Computed values

* CoPtNi3Al3 in Pm, #6, neutral aluminum antisite on the nickel site (AlNi) (site 2 of 3), periodic cell with 24 atoms: hybrid DFT (HSE06) density of states within about 0.4 eV of the Fermi level 0.304 states/eV per atom
* TiIr7 in Fm-3m, Au substituting for Ir (next to 10 Ir and 2 Ti), 1 in 28: DFT-PBEsol density of states within about 0.4 eV of the Fermi level 0.746 states/eV per atom
* Y6SiS5 in C2/m, #12: TM (remark: doubtful: it includes the strain energy of another functional's geometry) energy of formation -2.00 eV/atom
* Li2CN2 in I4/mmm, (100) surface, 7.3 Å film: DFT (r2SCAN) surface energy 0.43 J/m2